Computed values

Ti2O3 (titanium sesquioxide) in P-1, triclinic by r2SCAN+U (remark: has imaginary modes; without LO-TO splitting) -> highest zone-center phonon frequency 627 cm-1; vs experimental value: Ti2O3 (R-3c): highest zone-centre phonon 567 cm⁻¹ (298 K, Eg mode, Raman)
Mg6SiO8 in Fm-3m, cubic, for T = 600 K by r²SCAN -> frequency below which heat is carried (50%) 136 cm-1, frequency below which heat is carried (90%) 378 cm-1
SrCaSn2O6 in Pmn21, orthorhombic, for T = 600 K by r²SCAN -> median free path (heat carriers) 16 nm, median speed (heat carriers) 3.4 km/s, median lifetime (heat carriers) 4.3 ps
AgPN2 in I-42d, tetragonal, for T = 300 K by r²SCAN -> lattice thermal conductivity within one 100 nm grain (a) 8.1 W/(m K), lattice thermal conductivity within one 100 nm grain (b) 8.1 W/(m K), lattice thermal conductivity within one 100 nm grain (c) 7.7 W/(m K)
SmZrF7 in P21 by HSE06 -> electronic permittivity 2.14, refractive index 1.46, birefringence 0.010, reflectance below the gap 0.035, electronic polarisability 9.57 Å³ per formula unit
Cu2InGaS4 in I-42m, tetragonal, for T = 600 K by r²SCAN -> lattice thermal conductivity 3.5 W/(m K), isotopically pure lattice thermal conductivity 3.5 W/(m K), lattice thermal conductivity in 100 nm grains 2.0 W/(m K), lattice thermal diffusivity 1.7 mm²/s, isochoric heat capacity 2.04 MJ/(m³ K), heat capacity weighted anharmonic linewidth percent of frequency 5.3
Na2HgO2 in I4/mmm, at 300 K by r²SCAN -> lattice thermal conductivity within one 100 nm grain (a) 3.8 W/(m K), lattice thermal conductivity within one 100 nm grain (b) 3.8 W/(m K), lattice thermal conductivity within one 100 nm grain (c) 5.5 W/(m K)
ScGe2 in Cmcm, at 300 K by r²SCAN (remark: metallic, and in good metals electrons carry most of the heat; the lattice part leaves out scattering by electrons, so may be too high) -> electronic thermal conductivity by Wiedemann Franz at 300 K 38 W/(m K), lattice thermal conductivity 6.9 W/(m K), isotopically pure lattice thermal conductivity 7.2 W/(m K), lattice thermal conductivity in 100 nm grains 4.6 W/(m K), lattice thermal diffusivity 3.3 mm²/s, isochoric heat capacity 2.13 MJ/(m³ K), heat capacity weighted anharmonic linewidth percent of frequency 1.7